First-principles data

| Formula | Space group | System | measured | Theory | Bulk modulus B0 [GPa] |
|---|---|---|---|---|---|
| wurtzite GaN | P63mc | on the lattice of AlN | GaN (wurtzite, P63mc): bulk modulus = 187 GPa (high-pressure X-ray diffraction) | DFT-PBEsol | 266 |
| ZnGeN2 | R-3m | - | - | DFT-PBEsol | 222 |
| ordered ZnS0.75Se0.25 | #156 | - | - | DFT-PBEsol | 76 |
| ordered In0.5Sc0.5N | #115 | - | - | PET-OMAD-S (machine-learned potential) | 136 |
| iron orthotantalate | #14 | - | - | PET-OMat-S (machine-learned potential) | 192 |
| CsV2P2 | #139 | - | - | MACE-MPA-0 (machine-learned potential) | 46 |
| LiAgTe | #216 | - | - | PBE+D3(BJ) | 45 |
| AuPdCo2Ge4 | #6 | - | - | PET-OMat-S (machine-learned potential) | 127 |